Calculated properties

ordered Mg0.5Zn0.5SiP2(100) surface in I-4 by r2SCAN -> surface energy σ 1.07 J/m²
MnCoCuGe2(013) surface in Pmma by PBEsol -> surface energy σ 1.80 J/m²
MnFe7(310) surface in Im-3m by r2SCAN -> surface energy σ 2.26 J/m²
YPt2Si(100) surface in Pnma by r2SCAN -> surface energy σ 1.60 J/m²
C15H8O2NF3(31-1) surface in Cc by r2SCAN+rVV10 -> surface energy σ 0.15 J/m²
ordered ZnTe0.2Se0.8(120) surface in I-4 by r2SCAN+rVV10 -> surface energy σ 0.52 J/m²
CuTaF6(100) surface in P4_2/mcm by r2SCAN+rVV10 (remark: perhaps lowered by a distortion) -> surface energy σ 0.30 J/m²
Sr4Nb4O11(001) surface in P4/mmm by r2SCAN -> surface energy σ 1.07 J/m²
behoite (Be(OH)2), (101)-oriented surface by r2SCAN+rVV10 -> surface energy σ 0.74 J/m²
HfPtGa(10-11) surface in P-62c by r2SCAN -> surface energy σ 1.92 J/m²
TiSi2-type TiGe2(101) surface by r2SCAN -> surface energy σ 1.43 J/m²
BiInTe(0001) surface in P3m1 by r2SCAN+rVV10 -> surface energy σ 0.15 J/m²